| crystal | system | method | remark | O Bader charge (ground state) [e] | Bader charge of O with the core hole (hole charge included) [e] |
|---|---|---|---|---|---|
| clean (-111)-oriented monoclinic HfO2 surface | surface O atom (bonded to 3 Hf, and to Si of the adsorbate; 0.2 Å below the adsorbate-free surface's top heavy atom) beside reacted Si2Cl6 (split into Cl4Si2 (on Hf and O) and 2 × Cl (on Hf)), coverage 0.76 per nm² | r2SCAN on r2SCAN+rVV10 geometries | other products may be lower | -1.54 | -0.92 |